Formula; Space group; Case; Method; Remark; Result
β-Ga2O3; C2/m; Hf on Ga's site next to a vacancy of Ga, on the Ga site with 4 O neighbours at a mean 1.84 Å and the Ga site with 4 O neighbours at a mean 1.84 Å, net spin 1 μB at charge -1 and 0 μB at charge -2, in a metastable form at charge -1; HSE; "it has rearranged away from the named sites; one charge is never the lowest (negative U); the carrier changes its orbital on the way; the host also self-traps holes; such barriers missed their lab check, and real ones can be far lower"; Marcus-theory energy barrier to hole capture, initial charge -2 0.01 eV
anatase (TiO2); -; Y on the Ti site, N↑ − N↓ equivalent to 1 μB at q = 0 and 0 μB at q = -1; DD-r2SCAN; "the same atoms are lower as another defect; from an extrapolated curve; such barriers missed their lab check, and real ones can be far lower"; Marcus barrier for electron capture in charge state 0 0.29 eV
CaF2; Fm-3m, #225; F interstitial, N↑ − N↓ equivalent to 1 μB at q = 0 and 0 μB at q = -1; DD-r2SCAN; such barriers missed their lab check, and real ones can be far lower; Marcus-theory energy barrier to hole capture, initial charge -1 0.31 eV
2H-MoS2; -; F on the S site, N↑ − N↓ equivalent to 0 μB at q = +1 and 1 μB at q = 0; r²SCAN; "the carrier changes its orbital on the way; such barriers missed their lab check, and real ones can be far lower"; "Marcus barrier for electron capture in charge state +1 0.05 eV; classical hole trapping barrier from configuration-coordinate potential energy curves, defect charge 0 before capture 0.01 eV; Marcus-theory energy barrier to hole capture, initial charge 0 0.01 eV"